At the WC level, VTiGeSi<sub>3</sub>(100) [C2, No. 5] (4.2 Å film) shows a near-Fermi-level density of states (DOS, window half-width ≈ 0.2 eV) of 0.599 states/eV per atom.

According to GGA-PBE, the (100) facet of PdNiSi<sub>2</sub> (palladium nickel silicide) [Pmn2<sub>1</sub>, No. 31] (6.8 Å film) has a near-Fermi-level density of states (DOS, window half-width ≈ 0.2 eV) of 0.420 states/eV per atom.